Calculations on the Mo interstitial in monoclinic hafnium oxide (space group P21/c, No. 14) (q = +3, S = 1/2, approximately C1 symmetry) with HSE06 hybrid DFT yield a total hafnium spin population of 0.05 electrons, a total molybdenum spin population of 0.71 electrons and a total oxygen spin population of 0.24 electrons.